DFT results

Task: estimate the r²SCAN with a full core hole result for an O atom (neighbours Ga at 1.92 Å (which has 5 O), Ga at 1.96 Å (3 O), Ga at 2.03 Å (5 O), Ga at 2.10 Å (5 O); 3.53 Å from the defect) at an O vacancy (charge 0; the missing O was bonded to 3 Ga; nearest metals Ga at 1.2 Å, Ga at 1.9 Å, Ga at 2.5 Å, Ga at 3.3 Å and Ga at 3.4 Å) in amorphous Ga2O3 (1 eV broadening, energy scale calibrated to ZnO's measured peak) (remark: not checked against measurements; a learned potential made the glass; includes a lasting rearrangement of the glass).
Answer: cross section at the 1st of 6 maxima in the O K-edge NEXAFS spectrum 1.17 Mb, O K-edge XANES peak height (absolute cross section, 2nd of 6 peaks) 0.77 Mb, maximum cross-section of the 3rd of 6 peaks in the O K-edge absorption spectrum 0.74 Mb, maximum cross-section of the 4th of 6 peaks in the O K-edge absorption spectrum 0.94 Mb, maximum cross-section of the 5th of 6 peaks in the O K-edge absorption spectrum 0.41 Mb and maximum cross-section of the 6th of 6 peaks in the O K-edge absorption spectrum 0.42 Mb